* V5Ir2Pt4 (Pbam): r²SCAN EFG tensor eigenvalue V_zz for Ir -5.92 ×10²¹ V/m², (V_xx − V_yy)/V_zz at the Ir site 0.62, magnitude of the Ir quadrupole coupling constant 117 MHz, highest nuclear quadrupole resonance frequency of iridium 62.1 MHz